crystal & symmetry & method & d(log moment)/d(log volume) & bulk modulus under hydrostatic loading [GPa] \\
\hline
In3Zr3TiSe8 & R-3m, no. 166 & r²SCAN+rVV10 & 0.79 & 41.7 \\